We ran DFT (r2SCAN) on amorphous Ta90Al10 oxide (remark: a learned potential made the glass) and found that its static k value is 17.4.

When a-Nb0.4Si0.32Ti0.28Ox is calculated with DFT (r2SCAN) (remark: a learned potential made the glass), the static k value is 14.4.

We ran DFT (r2SCAN) on a-Hf0.5Si0.3Ta0.2Ox (remark: a learned potential made the glass) and found that its static k value is 12.3.

We ran DFT (r2SCAN) on a-Hf0.63Si0.3Mg0.07Ox (remark: a learned potential made the glass) and found that its static k value is 12.1.

We ran DFT (r2SCAN) on a-La0.69Zr0.2Nb0.11Ox (remark: a learned potential made the glass) and found that its static k value is 26.2.

We ran DFT (r2SCAN) on a-Hf0.52Al0.48Ox (remark: a learned potential made the glass) and found that its static k value is 14.8.

When amorphous indium zinc tin oxide (In0.7Zn0.18Sn0.12O1.47) is calculated with DFT (r2SCAN) (remark: a learned potential made the glass), the static k value is 15.8.

We ran DFT (r2SCAN) on a-Ag–As–Se (5 at.% Ag, 43 at.% As and 52 at.% Se) (remark: a learned potential made the glass) and found that its static k value is 15.4.

We ran DFT (r2SCAN) on a-Hf-Al-O-N (cation ratio Hf:Al = 51:49, N/(N+O) = 0.12) (remark: a learned potential made the glass) and found that its static k value is 16.9.

When amorphous aluminum lanthanum oxide (La/(Al+La) = 0.26) is calculated with DFT (r2SCAN) (remark: a learned potential made the glass), the static k value is 13.5.

When amorphous Al40Hf38Si22 oxide is calculated with DFT (r2SCAN) (remark: a learned potential made the glass), the static k value is 10.9.

When a-Ti0.58Zn0.27Ta0.15Ox is calculated with DFT (r2SCAN) (remark: a learned potential made the glass), the static k value is 23.4.

When a-Si-Sr-Mg-O-N (cation ratio Si:Sr:Mg = 79:16:5, N/(N+O) = 0.54) is calculated with DFT (r2SCAN) (remark: a learned potential made the glass), the static k value is 8.71.

We ran DFT (r2SCAN) on amorphous hafnium titanium oxide (Ti/(Hf+Ti) = 0.2) (remark: a learned potential made the glass) and found that its static k value is 21.8.

We ran DFT (r2SCAN) on a-Ga0.5Mg0.3In0.2Ox (remark: a learned potential made the glass) and found that its static k value is 12.4.

When amorphous Sb23As7Te41S29 is calculated with DFT (r2SCAN) (remark: a learned potential made the glass), the static k value is 30.1.